Calculated properties

Co3Si4O10(OH)2 [P-1] was studied in r2SCAN+U+rVV10, where its bulk modulus B equals 59 GPa. beta-Gd$_2$Mo$_3$O$_{12}$ [P-42$_1$m] was studied in DFT (r2SCAN), where its bulk modulus B equals 62 GPa. Within DFT (r2SCAN), Pd$_3$S$_4$Th [Pm-3n] is found to have a bulk modulus B of 118 GPa. Within DFT (r2SCAN), BBe$_2$GeN$_5$Si [C2] is found to have a bulk modulus B of 247 GPa. Within r2SCAN+U+rVV10, Co$_3$NaO$_6$ [C2/m] is found to have a bulk modulus B of 80 GPa. Within DFT (r2SCAN), LiNaO [P4/nmm] is found to have a bulk modulus B of 70 GPa. Zr5Ir3Au7 [Cmcm] was studied in DFT (r2SCAN), where its bulk modulus B equals 171 GPa. N$_2$Se$_2$Zr$_3$ [R-3m] was studied in DFT (r2SCAN), where its bulk modulus B equals 57 GPa. Fe$_2$MnSn [P4/mmm] was studied in DFT (r2SCAN), where its bulk modulus B equals 93 GPa. Within DFT (r2SCAN), Ti19N20 [Cmmm] is found to have a bulk modulus B of 277 GPa. Al$_3$CuNa$_2$Si$_2$Zn [Imm2] was studied in DFT (r2SCAN), where its bulk modulus B equals 53 GPa. Within r2SCAN+rVV10, LiTlBa2Mg4Cr2O8(PO4)4 [R3] is found to have a bulk modulus B of 65 GPa.